Simulation summary

At the r2SCAN meta-GGA level, tetragonal BiOBr shows an electronic permittivity by r2SCAN of 5.75.
According to r2SCAN+rVV10, BaYCuTe3 (Cmcm) has a bulk modulus of 42 GPa.
At the r2SCAN meta-GGA level, LuPdIn (P-62m) shows a shear modulus of 32 GPa and a Young's modulus of 88 GPa.
According to HSE06 hybrid DFT, Cs2Pa(O2)F5 (C2/c) has a theoretical least direct gap of 4.01 eV.